DFT results

We ran DFT (PBEsol) on cubic Al$_3$RhN in No. 221 and found that its DOS near E$_F$ (about ±0.2 eV) is 0.280 states/eV per atom. When cubic Tl$_3$BiF$_6$ in No. 225 (at a pressure of 0.5 GPa) is calculated with DFT (PBE), the lattice parameter a is 9.762 Å, the mass density is 6.684 g/cc, the average nearest-neighbor distance ⟨d$_{NN}$⟩ is 2.537 Å, the shortest bond length from Bi to its first coordination sphere is 2.263 Å, the longest Bi bond length in the first coordination shell is 2.263 Å and the ΔV/V is -1.628 %.